Simulation summary

At the r²SCAN level, Ba6Cl2O12PtRu2 (P-3m1) shows an average Bader volume per Ba atom of 24.6 Å3, an average Bader volume per Pt atom of 12.2 Å3, an average Bader volume per Ru atom of 10.0 Å3, an average Bader volume per O atom of 13.8 Å3 and an average Bader volume per Cl atom of 37.6 Å3.
According to r²SCAN+rVV10, Cl6CuMg2 (C2/m) has a total magnetic moment per atom of 0.00 μ_B/atom.